First-principles data

Within PBEsol ΔSCF on r2SCAN+rVV10 geometries, a surface Ru atom (bonded to 6 Al and 4 Ru, and to Cl of the adsorbate; level with the adsorbate-free surface's top heavy atom; one of 2 alike) beside reacted NbCl5 (split into Cl3Nb (on Al and Ru) and 2 × Cl (on Al and Ru)) on clean RuAl(110) (coverage = 1.00/nm2) (remark: its lab check passed, but had no case like this; other products may be lower) is found to have a Ru 3d5/2 binding energy shift relative to the substrate peak of 0.00 eV.